With r²SCAN, we obtain for Cd1 Hg1 Mg1 Mn1 O4 (Cm) (lattice parameters set to MgCdHgZnO₄ values) a density of states within about 0.2 eV of the Fermi energy of 0.137 states/eV per atom, an electron spin polarization in an energy window around EF of 57.07 % and a highest spin moment of any atom of 3.931 μ_B. With SG4, we obtain for Ag2 B1 (Pnnm) (lattice parameters set to Pt₂B values) a density of states within about 0.2 eV of the Fermi energy of 0.486 states/eV per atom. Calculations on S2 Y3 (R3̄m) with r²SCAN+SOC yield a density of states within about 0.2 eV of the Fermi energy of 0.853 states/eV per atom. With HSE12s, we obtain for Ag1 Cu3 Lu1 Mg1 (R3m) (lattice parameters set to MgScCu₃Ag values) a density of states within about 0.2 eV of the Fermi energy of 0.395 states/eV per atom. With PBEsol+SOC, we obtain for Ga1 Ni1 Pt2 (P4/mmm) (+6.75% shear deformation between [001] and [100]) a density of states within about 0.2 eV of the Fermi energy of 0.870 states/eV per atom and a highest spin moment of any atom of 0.019 μ_B. Calculations on TiNbMn4 (F-43m) with PBEsol+SOC yield a density of states within about 0.2 eV of the Fermi energy of 1.343 states/eV per atom, a highest spin moment of any atom of 0.820 μ_B and a highest atom-resolved orbital moment mL in absolute value of 0.003 μ_B. With HSE06, we obtain for Ca1 In1 Pt2 Ti1 (I4̄m2) a density of states within about 0.2 eV of the Fermi energy of 0.730 states/eV per atom, an elastic tensor component C11 of 96.26 GPa, an elastic tensor component C12 of 115.7 GPa, an elastic tensor component C13 of 100.8 GPa, an elastic tensor component C33 of 192.4 GPa and an elastic tensor component C44 of 16.81 GPa. With r²SCAN, we obtain for As2 Fe3 (P3̄m1) (lattice parameters set to Ru₃As₂ values) a density of states within about 0.2 eV of the Fermi energy of 0.816 states/eV per atom, an electron spin polarization in an energy window around EF of -40.96 % and a highest spin moment of any atom of 3.158 μ_B.